Computed values

r2SCAN run on amorphous InGaZnO4 (a-InGaZnO4), In atom (bonded to 4 O and 1 H; to 5 O without the defect; 1.89 Å from the defect) at an O vacancy holding two H (charge +2; as one H on metal and a hydroxyl; the missing O was bonded to 2 In, 1 Ga and 1 Zn; nearest metals In at 2.0 Å, Zn at 2.1 Å, Ga at 2.3 Å, In at 2.8 Å and Zn at 3.2 Å) (remark: such values missed their lab check, which had only other elements; a learned potential made the glass) finished: indium-115 quadrupolar coupling C_Q = -120 MHz, quadrupolar asymmetry parameter η_Q = 0.32